The reaction N-H* + GeH4 → N-GeH3* + H2 on amorphous Si3N4 with 4.3×10¹⁴ cm⁻² NH2 and 4.3×10¹⁴ cm⁻² NH (1.16 nm² supercell) was studied in r2SCAN+rVV10 (remark: one patch of a glass that a learned potential made; the slab has a lower form), where its H-H distance at the transition state (a bond that the reaction forms) equals 1.71 Å, its Ge-N distance at the transition state (a bond that the reaction forms) equals 1.95 Å, its N-H distance at the transition state (a bond that the reaction breaks) equals 1.04 Å, its Ge-H distance at the transition state (a bond that the reaction breaks) equals 2.26 Å and its lower bound on the transition state's imaginary frequency equals 390 cm-1.